With transition-state theory on optB88-vdW//r2SCAN+rVV10, we obtain for MoCl5 adsorbed on a full inhibitor layer of methanesulfonic acid (bound by MeSO3H + NH2* → CH3SO3* + NH3; 3.4 per nm²), less one molecule per cell, on amorphous Si3N4, surface groups: 4.3 NH2/nm² + 4.3 NH/nm² (surface cell area 1.16 nm², p = 10 Pa) (remark: not checked against measurements; one patch of a glass that a learned potential made; the slab has a lower form; with estimated vibrations) a log10 of the equilibrium fractional coverage by the intact molecule at 400 °C, ignoring reactions of -6.1. Calculations on tetrakis(ethylmethylamido)hafnium adsorbed on a full inhibitor layer of pyridine (bound by pyridine → C5H4N* + ½ H2; 4.7 per nm²) on bare Cu(111) (1.48 nm² cell, gas at 10 Pa) with transition-state theory on r2SCAN+rVV10 (remark: not checked against measurements; with estimated vibrations) yield a log10 of the equilibrium fractional coverage by the intact molecule at 250 °C, ignoring reactions of -10.4. Calculations on tetrakis(dimethylamido)hafnium adsorbed on a full inhibitor layer of trimethoxy(propyl)silane (bound by Si(nPr)(OMe)3 + H* → SiC5H13O2* + CH4O; 2.8 per nm²), less one molecule per cell, on a-SiO2 (4.1 OH/nm²) (surface cell area 1.45 nm², p = 10 Pa) with transition-state theory on r2SCAN+rVV10 (remark: not checked against measurements; one patch of a glass that a learned potential made; the slab has a lower form; with estimated vibrations) yield a log10 of the equilibrium fractional coverage by the intact molecule at 250 °C, ignoring reactions of -7.5. Calculations on HfCl4 adsorbed on a full inhibitor layer of (dimethylamino)trimethylsilane (bound by SiMe3(NMe2) → SiC5H14N* + ½ H2; 1.8 per nm²), less one molecule per cell, on bare Pt(111) (1.67 nm² cell, gas at 10 Pa) with transition-state theory on r2SCAN+rVV10 (remark: not checked against measurements; with estimated vibrations) yield a log10 of the equilibrium fractional coverage by the intact molecule at 250 °C, ignoring reactions of 0.0. Calculations on bis(ethylcyclopentadienyl)ruthenium adsorbed on a full inhibitor layer of (dimethylamino)trimethylsilane (bound by SiMe3(NMe2) + H* → SiC3H9* + C2H7N; 2.5 per nm²), less one molecule per cell, on a-HfO2 (6.7 OH/nm²) (surface cell area 1.19 nm², p = 10 Pa) with transition-state theory on HSE06-D3(BJ)//r2SCAN+rVV10 (remark: not checked against measurements; one patch of a glass that a learned potential made; with estimated vibrations) yield a log10 of the equilibrium fractional coverage by the intact molecule at 250 °C, ignoring reactions of -3.2. Calculations on MoOF4 adsorbed on AlN(0001) with 0.75 ML NH2 + 0.25 ML NH3 on the surface Al atoms (surface cell area 1.00 nm², p = 10 Pa) with transition-state theory on r2SCAN+rVV10 (remark: not checked against measurements; includes a surface proton's move; the polar slab has an unscreened field) yield a log10 of the equilibrium fractional coverage by the intact molecule at 250 °C, ignoring reactions of -4.1. With transition-state theory on HSE06-D3(BJ)//r2SCAN+rVV10, we obtain for HfCl4 adsorbed on a full inhibitor layer of butanal (bound by butanal + H* → C4H9O*; 3.0 per nm²), less one molecule per cell, on monoclinic ZrO2(-111), hydroxylated (4.5 bridging OH per nm²) (surface cell area 1.33 nm², p = 10 Pa) (remark: not checked against measurements; with estimated vibrations) a log10 of the equilibrium fractional coverage by the intact molecule at 250 °C, ignoring reactions of 0.0. Calculations on WF6 adsorbed on a full inhibitor layer of acetic acid (bound by AcOH → C2H3O2* + ½ H2; 5.6 per nm²), less one molecule per cell, on pristine TiN(100) (surface cell area 1.78 nm², p = 10 Pa) with transition-state theory on rev-vdW-DF2//r2SCAN+rVV10 (remark: not checked against measurements; with estimated vibrations) yield a log10 of the equilibrium fractional coverage by the intact molecule at 400 °C, ignoring reactions of -0.3.